Computed values

r2SCAN with HSE06 band edges predicts that Si(100) with a La5Si3 overlayer, with segregated Te (remark: this method failed its lab check) has an electron barrier of 0.31 eV and a hole barrier of 0.81 eV.